Calculated properties

1. amorphous InGaZnO₄ quenched at 270 K/ps, O atom (bonded to 2 In and 1 Zn; 3.92 Å from the defect) at interstitial H (charge -1; as a hydroxyl; nearest metals Ga at 2.3 Å, Ga at 2.3 Å, Zn at 2.4 Å, Zn at 2.5 Å and In at 3.2 Å): DFT (r2SCAN) (remark: not checked against measurements; a learned potential made the glass; metals trap two of the electrons, and in HSE06 such forms are almost never as stable as charge +1; includes a lasting rearrangement of the glass; without the cell's charged background, about 0.2 eV higher per unit of positive charge; with the core hole its sign may differ) ΔEB(O 1s, initial state) with respect to the pristine-film O average -0.74 eV, defect-induced initial-state shift in the O 1s binding energy of the same atom -0.07 eV